formula	space group	method	shortest distance between two atoms [Å]
Nb2CN	C2/m	PBE	2.152
ZnHgBeTe3	Cm	r²SCAN	2.440
Bi2Na2S3Te	Cm	PBE	2.806
MgSr2B2O6	C2/m	PBEsol	1.375